Simulation summary

Compound; System; Method; Remark; Result
a-GaZnO (Ga:Zn = 1:5); "Zn atom (bonded to 4 O; 3.89 Å from the defect) at an O vacancy holding two H (charge 0; as two H on metals; the missing O was bonded to 2 Ga and 1 Zn; nearest metals Ga at 1.8 Å, Zn at 2.0 Å, Ga at 2.8 Å, Zn at 3.2 Å and Zn at 3.3 Å)"; HSE06 on r2SCAN geometries; "such values missed their lab check; a learned potential made the glass; includes a lasting rearrangement of the glass"; ⁶⁷Zn C_Q 23.8 MHz
amorphous In-Ga-Zn oxide (In:Ga:Zn = 1:1:4); "Zn atom (bonded to 4 O; to 5 O without the defect; 2.41 Å from the defect) at interstitial H (charge +1; as a hydroxyl; nearest metals Zn at 2.4 Å, Zn at 2.5 Å, Zn at 2.5 Å, Zn at 2.7 Å and In at 3.2 Å)"; DFT-r2SCAN; "such values missed their lab check; a learned potential made the glass"; "⁶⁷Zn C_Q -21.0 MHz; quadrupole asymmetry parameter η 0.57"
a-InZnO (In:Zn = 5:1); "Zn atom (bonded to 5 O; 3.66 Å from the defect) at interstitial H (charge -1; as H on metal; nearest metals In at 1.8 Å, In at 2.1 Å, In at 2.8 Å, In at 3.1 Å and In at 3.2 Å)"; DFT-r2SCAN; "such values missed their lab check; a learned potential made the glass; usually not the lowest form at this charge; the sign means little, as η is near 1"; "⁶⁷Zn C_Q 15.4 MHz; quadrupole asymmetry parameter η 0.91"
a-InZnO (In:Zn = 1:1); "Zn atom (bonded to 5 O; 3.56 Å from the defect) at an O vacancy with one H 4.2 Å away (charge +1; as H on metal; the missing O was bonded to 3 In and 1 Zn; the metals nearest to the vacant site are In at 2.0 Å, In at 2.3 Å, In at 2.5 Å, Zn at 2.6 Å and Zn at 2.6 Å)"; LAK on r2SCAN geometries; "such values missed their lab check; a learned potential made the glass; the sign means little, as η is near 1"; ⁶⁷Zn C_Q -11.0 MHz